First-principles data

Si/Ru(10-11) adlayer system with atomic Si, surface cell area 0.93 nm² by RPBE//rev-vdW-DF2 -> E<sub>f</sub> per adsorbate at 1.1 nm⁻² (average, referenced to SiH<sub>4</sub>(g) and H<sub>2</sub>(g)) -1.67 eV, E<sub>f</sub> per adsorbate at 4.3 nm⁻² (average, referenced to SiH<sub>4</sub>(g) and H<sub>2</sub>(g)) -1.52 eV, E<sub>f</sub> per adsorbate at 7.6 nm⁻² (average, referenced to SiH<sub>4</sub>(g) and H<sub>2</sub>(g)) -1.27 eV, E<sub>f</sub> per adsorbate at 9.7 nm⁻² (average, referenced to SiH<sub>4</sub>(g) and H<sub>2</sub>(g)) -1.10 eV, E<sub>f</sub> per adsorbate at 11.9 nm⁻² (average, referenced to SiH<sub>4</sub>(g) and H<sub>2</sub>(g)) -1.01 eV, E<sub>f</sub> per adsorbate at 15.1 nm⁻² (average, referenced to SiH<sub>4</sub>(g) and H<sub>2</sub>(g)) -0.91 eV
atomic P adlayer on Si-terminated tetragonal MoSi<sub>2</sub>(112), surface cell area 1.24 nm² by optB88-vdW//rev-vdW-DF2 (remark: not checked against measurements; the surface itself rearranges) -> E<sub>f</sub> per adsorbate at 7.3 nm⁻² (average, referenced to PH<sub>3</sub>(g) and H<sub>2</sub>(g)) -0.73 eV
an adlayer of CN on Ir(211), 1.09 nm² cell by rev-vdW-DF2 (remark: the surface itself rearranges) -> E<sub>f</sub>/adsorbate (mean) at 14.6 per nm², gas references CH<sub>4</sub>, NH<sub>3</sub> and H<sub>2</sub> 3.04 eV
F adlayer on the Si-terminated C54 TiSi<sub>2</sub>(111) surface, surface cell area 1.36 nm² by optB88-vdW//rev-vdW-DF2 (remark: not checked against measurements) -> adsorbate formation energy averaged over the layer, 0.7 nm⁻², with the chemical potential set by F<sub>2</sub>(g) -3.90 eV
NH<sub>2</sub>(ads) on HfN(100), mixed Hf–N termination, surface cell area 1.03 nm² by RPBE//rev-vdW-DF2 (remark: not checked against measurements; lies above a mixture of thinner and denser layers in rev-vdW-DF2; the program warned about an electronic state) -> E<sub>f</sub> per adsorbate at 3.9 nm⁻² (average, referenced to NH<sub>3</sub>(g) and H<sub>2</sub>(g)) -0.78 eV, E<sub>f</sub> per adsorbate at 5.8 nm⁻² (average, referenced to NH<sub>3</sub>(g) and H<sub>2</sub>(g)) -0.79 eV
N(CH<sub>3</sub>)<sub>2</sub>(ads) on NiAl(110), mixed Al–Ni termination, surface cell area 0.94 nm² by RPBE//rev-vdW-DF2 (remark: not checked against measurements; a forced packing, past saturation; may be far too high, as forms that rebuild the surface were set aside) -> E<sub>f</sub>/adsorbate (mean) at 8.5 per nm², gas references CH<sub>4</sub>, NH<sub>3</sub> and H<sub>2</sub> 5.23 eV
adlayer of atomic I on Al-terminated γ-TiAl(110), surface cell area 1.37 nm² by r²SCAN+rVV10//rev-vdW-DF2 (remark: not checked against measurements; the slab's lower magnetic state isn't used) -> adsorbate formation energy averaged over the layer, 0.7 nm⁻², with the chemical potential set by I2(g) -1.56 eV, adsorbate formation energy averaged over the layer, 2.2 nm⁻², with the chemical potential set by I2(g) -1.57 eV, adsorbate formation energy averaged over the layer, 3.7 nm⁻², with the chemical potential set by I2(g) -1.58 eV
adlayer of MoCp on Si-terminated Mo3Si(110), surface cell area 1.35 nm² by r²SCAN+rVV10//rev-vdW-DF2 (remark: not checked against measurements; at best metastable in rev-vdW-DF2; lies above a mixture of thinner and denser layers in rev-vdW-DF2) -> adlayer formation energy per adsorbate at 3.7/nm², with bulk Mo, gaseous CH<sub>4</sub> and gaseous H<sub>2</sub> as reference states 5.74 eV
CH<sub>3</sub>O(ads) on TiN(100), mixed N–Ti termination, surface cell area 1.07 nm² by rev-vdW-DF2 (remark: not checked against measurements) -> E<sub>f</sub>/adsorbate (mean) at 0.9 per nm², gas references CH<sub>4</sub>, H<sub>2</sub>O and H<sub>2</sub> -0.02 eV, E<sub>f</sub>/adsorbate (mean) at 1.9 per nm², gas references CH<sub>4</sub>, H<sub>2</sub>O and H<sub>2</sub> -0.05 eV, E<sub>f</sub>/adsorbate (mean) at 3.7 per nm², gas references CH<sub>4</sub>, H<sub>2</sub>O and H<sub>2</sub> -0.08 eV, E<sub>f</sub>/adsorbate (mean) at 5.6 per nm², gas references CH<sub>4</sub>, H<sub>2</sub>O and H<sub>2</sub> -0.08 eV, E<sub>f</sub>/adsorbate (mean) at 6.5 per nm², gas references CH<sub>4</sub>, H<sub>2</sub>O and H<sub>2</sub> -0.08 eV, E<sub>f</sub>/adsorbate (mean) at 8.4 per nm², gas references CH<sub>4</sub>, H<sub>2</sub>O and H<sub>2</sub> -0.02 eV
SiCl adsorbed on Ru/Si-terminated CsCl-type RuSi(110), surface cell area 0.97 nm² by RPBE//rev-vdW-DF2 (remark: not checked against measurements; at best metastable in rev-vdW-DF2) -> E<sub>f</sub>/adsorbate (mean) at 8.2 per nm², gas references SiH<sub>4</sub>, HCl and H<sub>2</sub> -0.63 eV
NH adlayer on the Si-terminated ZrSi<sub>2</sub>(021) surface (c < a < b), surface cell area 0.92 nm² by r²SCAN+rVV10//rev-vdW-DF2 (remark: not checked against measurements; the surface itself rearranges; at best metastable in rev-vdW-DF2; may be far too high, as forms that rebuild the surface were set aside) -> E<sub>f</sub> per adsorbate at 17.5 nm⁻² (average, referenced to NH<sub>3</sub>(g) and H<sub>2</sub>(g)) -0.24 eV
C/Rh(211) adlayer system with atomic C, surface cell area 1.07 nm² by r²SCAN+rVV10//rev-vdW-DF2 (remark: the surface itself rearranges; the slab's lower magnetic state isn't used) -> E<sub>f</sub> per adsorbate at 5.6 nm⁻² (average, referenced to CH<sub>4</sub>(g) and H<sub>2</sub>(g)) 1.37 eV, E<sub>f</sub> per adsorbate at 7.5 nm⁻² (average, referenced to CH<sub>4</sub>(g) and H<sub>2</sub>(g)) 1.46 eV, E<sub>f</sub> per adsorbate at 9.4 nm⁻² (average, referenced to CH<sub>4</sub>(g) and H<sub>2</sub>(g)) 1.51 eV, E<sub>f</sub> per adsorbate at 11.2 nm⁻² (average, referenced to CH<sub>4</sub>(g) and H<sub>2</sub>(g)) 1.62 eV, E<sub>f</sub> per adsorbate at 13.1 nm⁻² (average, referenced to CH<sub>4</sub>(g) and H<sub>2</sub>(g)) 1.83 eV
Al/Mo(110) adlayer system with atomic Al, surface cell area 1.12 nm² by rev-vdW-DF2 (remark: not checked against measurements) -> average formation energy per adsorbed species at 0.9 per square nanometre, referred to solid aluminum -0.53 eV, average formation energy per adsorbed species at 10.7 per square nanometre, referred to solid aluminum -0.89 eV, average formation energy per adsorbed species at 12.5 per square nanometre, referred to solid aluminum -0.86 eV, average formation energy per adsorbed species at 14.3 per square nanometre, referred to solid aluminum -0.83 eV
CH<sub>3</sub>C(ads) layer on NiSi(010) (Ni/Si-term., b < a < c), surface cell area 1.16 nm² by r²SCAN+rVV10//rev-vdW-DF2 (remark: not checked against measurements; the surface itself rearranges) -> E<sub>f</sub> per adsorbate at 5.2 nm⁻² (average, referenced to CH<sub>4</sub>(g) and H<sub>2</sub>(g)) 1.84 eV, E<sub>f</sub> per adsorbate at 6.9 nm⁻² (average, referenced to CH<sub>4</sub>(g) and H<sub>2</sub>(g)) 2.04 eV, E<sub>f</sub> per adsorbate at 7.8 nm⁻² (average, referenced to CH<sub>4</sub>(g) and H<sub>2</sub>(g)) 2.14 eV, E<sub>f</sub> per adsorbate at 8.7 nm⁻² (average, referenced to CH<sub>4</sub>(g) and H<sub>2</sub>(g)) 2.26 eV, E<sub>f</sub> per adsorbate at 11.3 nm⁻² (average, referenced to CH<sub>4</sub>(g) and H<sub>2</sub>(g)) 2.82 eV
adlayer of Me-amd on Si-terminated IrSi(011) (axes b < a < c), 1.57 nm² cell, Me-amd: N,N'-dimethylacetamidinate by rev-vdW-DF2 (remark: not checked against measurements) -> E<sub>f</sub>/adsorbate (mean) at 0.6 per nm², gas references CH<sub>4</sub>, NH<sub>3</sub> and H<sub>2</sub> 2.43 eV, E<sub>f</sub>/adsorbate (mean) at 1.3 per nm², gas references CH<sub>4</sub>, NH<sub>3</sub> and H<sub>2</sub> 2.49 eV, E<sub>f</sub>/adsorbate (mean) at 1.9 per nm², gas references CH<sub>4</sub>, NH<sub>3</sub> and H<sub>2</sub> 2.60 eV, E<sub>f</sub>/adsorbate (mean) at 2.5 per nm², gas references CH<sub>4</sub>, NH<sub>3</sub> and H<sub>2</sub> 2.65 eV, E<sub>f</sub>/adsorbate (mean) at 3.2 per nm², gas references CH<sub>4</sub>, NH<sub>3</sub> and H<sub>2</sub> 2.87 eV, E<sub>f</sub>/adsorbate (mean) at 3.8 per nm², gas references CH<sub>4</sub>, NH<sub>3</sub> and H<sub>2</sub> 3.16 eV
layer of surface-bound methylcyclopentadienyl groups on (111)-oriented platinum, surface cell area 1.29 nm² by rev-vdW-DF2 (remark: not checked against measurements) -> E<sub>f</sub> per adsorbate at 0.8 nm⁻² (average, referenced to CH<sub>4</sub>(g) and H<sub>2</sub>(g)) 4.34 eV, E<sub>f</sub> per adsorbate at 1.6 nm⁻² (average, referenced to CH<sub>4</sub>(g) and H<sub>2</sub>(g)) 4.49 eV, E<sub>f</sub> per adsorbate at 2.3 nm⁻² (average, referenced to CH<sub>4</sub>(g) and H<sub>2</sub>(g)) 4.60 eV, E<sub>f</sub> per adsorbate at 3.1 nm⁻² (average, referenced to CH<sub>4</sub>(g) and H<sub>2</sub>(g)) 4.99 eV
an adlayer of atomic Br on Si-terminated TiSi(210) (axes b < c < a), 0.97 nm² cell by r²SCAN+rVV10//rev-vdW-DF2 (remark: not checked against measurements; at best metastable in rev-vdW-DF2; lies above a mixture of thinner and denser layers in rev-vdW-DF2) -> adsorbate formation energy averaged over the layer, 11.3 nm⁻², with the chemical potential set by Br<sub>2</sub>(g) -1.10 eV
OH(ads) on IrAl(110), mixed Al–Ir termination, surface cell area 1.02 nm² by r²SCAN+rVV10//rev-vdW-DF2 (remark: not checked against measurements) -> E<sub>f</sub> per adsorbate at 1.0 nm⁻² (average, referenced to H<sub>2</sub>O(g) and H<sub>2</sub>(g)) -0.67 eV, E<sub>f</sub> per adsorbate at 3.9 nm⁻² (average, referenced to H<sub>2</sub>O(g) and H<sub>2</sub>(g)) -0.76 eV
an adlayer of OH on Al/Sc-terminated Al3Sc(111), 1.16 nm² cell by RPBE//rev-vdW-DF2 (remark: not checked against measurements) -> E<sub>f</sub> per adsorbate at 0.9 nm⁻² (average, referenced to H<sub>2</sub>O(g) and H<sub>2</sub>(g)) -1.02 eV, E<sub>f</sub> per adsorbate at 3.4 nm⁻² (average, referenced to H<sub>2</sub>O(g) and H<sub>2</sub>(g)) -0.97 eV, E<sub>f</sub> per adsorbate at 6.9 nm⁻² (average, referenced to H<sub>2</sub>O(g) and H<sub>2</sub>(g)) -0.96 eV, E<sub>f</sub> per adsorbate at 10.3 nm⁻² (average, referenced to H<sub>2</sub>O(g) and H<sub>2</sub>(g)) -0.91 eV, E<sub>f</sub> per adsorbate at 13.8 nm⁻² (average, referenced to H<sub>2</sub>O(g) and H<sub>2</sub>(g)) -0.82 eV
adlayer of NH<sub>2</sub> on the Si termination of NbSi<sub>2</sub>(10-12), surface cell area 1.53 nm² by optB88-vdW//rev-vdW-DF2 (remark: not checked against measurements) -> E<sub>f</sub> per adsorbate at 0.7 nm⁻² (average, referenced to NH<sub>3</sub>(g) and H<sub>2</sub>(g)) -1.29 eV, E<sub>f</sub> per adsorbate at 2.0 nm⁻² (average, referenced to NH<sub>3</sub>(g) and H<sub>2</sub>(g)) -1.24 eV, E<sub>f</sub> per adsorbate at 3.9 nm⁻² (average, referenced to NH<sub>3</sub>(g) and H<sub>2</sub>(g)) -1.08 eV, E<sub>f</sub> per adsorbate at 5.9 nm⁻² (average, referenced to NH<sub>3</sub>(g) and H<sub>2</sub>(g)) -0.93 eV
adsorbed CHC on the (110) surface of tungsten, surface cell area 1.14 nm² by r²SCAN+rVV10//rev-vdW-DF2 -> E<sub>f</sub> per adsorbate at 0.9 nm⁻² (average, referenced to CH<sub>4</sub>(g) and H<sub>2</sub>(g)) 0.68 eV, E<sub>f</sub> per adsorbate at 1.8 nm⁻² (average, referenced to CH<sub>4</sub>(g) and H<sub>2</sub>(g)) 0.67 eV, E<sub>f</sub> per adsorbate at 2.6 nm⁻² (average, referenced to CH<sub>4</sub>(g) and H<sub>2</sub>(g)) 0.66 eV, E<sub>f</sub> per adsorbate at 3.5 nm⁻² (average, referenced to CH<sub>4</sub>(g) and H<sub>2</sub>(g)) 0.67 eV, E<sub>f</sub> per adsorbate at 4.4 nm⁻² (average, referenced to CH<sub>4</sub>(g) and H<sub>2</sub>(g)) 0.84 eV, E<sub>f</sub> per adsorbate at 5.3 nm⁻² (average, referenced to CH<sub>4</sub>(g) and H<sub>2</sub>(g)) 0.97 eV
adlayer of CH<sub>3</sub>CH(CH<sub>2</sub>)CH<sub>3</sub> on the Al termination of Al<sub>3</sub>Ti(110), surface cell area 1.4 nm² by optB88-vdW//rev-vdW-DF2 (remark: not checked against measurements) -> E<sub>f</sub> per adsorbate at 0.7 nm⁻² (average, referenced to CH<sub>4</sub>(g) and H<sub>2</sub>(g)) 2.20 eV, E<sub>f</sub> per adsorbate at 2.9 nm⁻² (average, referenced to CH<sub>4</sub>(g) and H<sub>2</sub>(g)) 2.05 eV, E<sub>f</sub> per adsorbate at 3.6 nm⁻² (average, referenced to CH<sub>4</sub>(g) and H<sub>2</sub>(g)) 2.05 eV, E<sub>f</sub> per adsorbate at 4.3 nm⁻² (average, referenced to CH<sub>4</sub>(g) and H<sub>2</sub>(g)) 2.04 eV, E<sub>f</sub> per adsorbate at 5.0 nm⁻² (average, referenced to CH<sub>4</sub>(g) and H<sub>2</sub>(g)) 2.33 eV, E<sub>f</sub> per adsorbate at 5.7 nm⁻² (average, referenced to CH<sub>4</sub>(g) and H<sub>2</sub>(g)) 2.66 eV
adlayer of SiF on the Si termination of TaSi<sub>2</sub>(10-12), surface cell area 1.53 nm² by RPBE//rev-vdW-DF2 (remark: not checked against measurements; the surface itself rearranges) -> E<sub>f</sub>/adsorbate (mean) at 11.8 per nm², gas references HF, SiH<sub>4</sub> and H<sub>2</sub> -0.74 eV, E<sub>f</sub>/adsorbate (mean) at 13.1 per nm², gas references HF, SiH<sub>4</sub> and H<sub>2</sub> -0.63 eV
an adlayer of Al(CH3) on Al/Rh-terminated RhAl(110), 1.01 nm² cell by rev-vdW-DF2 (remark: not checked against measurements; at best metastable in rev-vdW-DF2; a forced packing, past saturation) -> adlayer formation energy per adsorbate at 10.9/nm², with bulk Al, gaseous CH<sub>4</sub> and gaseous H<sub>2</sub> as reference states 0.07 eV, adlayer formation energy per adsorbate at 11.9/nm², with bulk Al, gaseous CH<sub>4</sub> and gaseous H<sub>2</sub> as reference states 0.41 eV